According to r2SCAN, Co3PtAl4 [Im-3m, No. 229] has a magnetic moment of 0.24 μB/atom.
At the MS1 level, Ag2Cu2O3 [I41/amd] (remark: doubtful) shows a magnetic moment of 0.00 μB/atom.
According to r2SCAN, GeCu2O4 [C2/c] (-0.5% biaxial strain in the (110) plane) has a magnetic moment of 0.00 μB/atom.
According to r2SCAN, RuRhCo6 [Pmm2] (+2% biaxial strain in the (001) plane) has a magnetic moment of 1.46 μB/atom.
At the PBEsol+SOC level, Y2CoNi4Ge3 [P-4m2] (remark: doubtful) shows a magnetic moment of 0.21 μB/atom.
According to TM, Sr2FeZnO6 [Fm-3m, No. 225] (P = 9 GPa) has a magnetic moment of 0.39 μB/atom.
At the r2SCAN level, Mg4Co [Ibam, No. 72] shows a magnetic moment of 0.27 μB/atom.
According to BEEF-vdW, Fe2PtPdNi4 [P4/mmm, No. 123] has a magnetic moment of 1.17 μB/atom.